* free-standing (100) slab of tetragonal (P42/nmc) HfO₂ with 8 cation layers, NH₃ adsorbed on both surfaces at 1 per 37 Å² each, indexed to lattice parameters 3.6, 3.6 and 5.2 Å: r²SCAN+rVV10 (remark: not checked against measurements; it may have no barrier to the lower form; only metastable) mean cation–anion bond length in cation layer 1 (numbered from the surface, average of the two faces) 2.088 angstrom, mean cation–anion bond length in cation layer 2 (numbered from the surface, average of the two faces) 2.150 angstrom, mean cation–anion bond length in cation layer 3 (numbered from the surface, average of the two faces) 2.120 angstrom, mean cation–anion bond length in cation layer 4 (numbered from the surface, average of the two faces) 2.133 angstrom